Simulation summary

1. In2Al3P2As3 (space group R3m), at 4 GPa: DFT (PBEsol) min. optical phonon freq. at Γ (imag. as negative) 35.39 cm^-1
2. Al3YLa2O9 (space group P-3m1), +1.6% uniaxial strain along [11-20]: AM05 hole effective mass (harmonic mean over directions) 0.854 m_0